[HSE] Ir3Rh in I4/mmm, (100) surface, 3.8 Å film: work function = 5.65 eV
[GGA-PBEsol] BaHgAsF in No. 129, (100) surface, 8.9 Å film: surface energy = 0.53 J/m2
[GGA-PBEsol] SiO2 in P6322, Te substituting for Si, 1 in 12: substitution energy = 7.03 eV
[HSE12] CsCNSe in Pnma, (010) surface, 15.9 Å film: computed smallest direct gap = 5.044 eV
[DFT-LDA] HfNi7As2 in I4/mmm, (100) surface, 5.6 Å film: density of states within about 0.2 eV of the Fermi level = 0.718 states/eV per atom
[GGA-PBEsol] SnGe6Si in No. 8, neutral Ge vacancy (V_Ge) (site 5 of 12), 32-atom cell: density of states within about 0.4 eV of the Fermi level = 0.181 states/eV per atom
[r²SCAN] MgZnO2 in P3m1, neutral O vacancy (site 6 of 6), 36-atom cell: mean outward shift of the defect site's first shell of neighbours = -0.129 Å, largest shift of a host atom = 0.190 Å
[MACE-MPA-0 (machine-learned potential)] Y2CoZn in No. 225, (110) surface, 7.2 Å film: surface energy = 0.99 J/m2
[PET-OMat-S (machine-learned potential)] Co4AgSe8 in F-43m: volume = 20.2 Å³/atom
[PET-OMat-S (machine-learned potential)] A15 niobium-tin, Zn atom occupying a Sn lattice site (Zn_Sn), 1 in 8: substitution energy = 1.07 eV
[GGA-PBEsol] silver aluminate (AgAlO2), thin film exposing the (100) face, about 11 Å thick, with Cu for the outermost Ag: electron affinity = 4.34 eV
[DFT-LDA] Y3Au2Ge4 in C2/m, (110) surface, 8.0 Å film: density of states within about 0.2 eV of the Fermi level = 0.305 states/eV per atom